r2SCAN ΔSCF on r2SCAN+rVV10 geometries predicts that a surface Hf atom (bonded to 6 O, and to O of the adsorbate; 1.6 Å below the adsorbate-free surface's top heavy atom) beside intact adsorbed acetic acid on aminated monoclinic HfO2(001), with 3.8 bridging NH2 and 3.8 bridging OH per nm² (coverage 0.95 per nm²) (remark: its lab check passed, but had no case like this; the surface is metastable, as it has a lower form; at best metastable, as a reacted form is lower; a bond of the surface opens; less sure for a transition metal in a compound) has an E_B(Hf 4f7/2) − E_B(substrate Hf 4f7/2) of 0.17 eV, a ΔBE_initial(Hf 4f7/2) vs. substrate peak of 0.03 eV and a core-hole screening contribution to the Hf 4f7/2 BE shift relative to the substrate signal of 0.14 eV.